DFT results

r2SCAN meta-GGA gives a-Zr<sub>0.83</sub>Hf<sub>0.17</sub>O<sub>2</sub> (remark: a learned potential made the glass) a static dielectric constant of 22.8.
r2SCAN+rVV10 predicts that a-Al<sub>0.69</sub>Nb<sub>0.17</sub>Sc<sub>0.14</sub>O<sub>1.67</sub> (remark: a learned potential made the glass) has a gravimetric density of 3.734 g/cm³, a modulus of elasticity of 146 GPa, a ⟨CN_cation⟩ of 5.06, an average bond distance of 1.904 Å and an energy of formation ΔE<sub>f</sub> of -3.22 eV/atom.
r2SCAN with HSE06's shift gives a-Si<sub>0.83</sub>Ba<sub>0.17</sub>O<sub>1.83</sub> (remark: a learned potential made the glass) a calculated band gap energy by the Tauc method of 6.36 eV and a refractive index at a wavelength of 633 nm of 1.538.
r2SCAN+rVV10 predicts that amorphous Si73Al27 oxynitride with 63% N (remark: a learned potential made the glass) has a gravimetric density of 2.982 g/cm³, a modulus of elasticity of 202 GPa, a ⟨CN_cation⟩ of 4.10, an average bond distance of 1.754 Å and an energy of formation ΔE<sub>f</sub> of -1.77 eV/atom.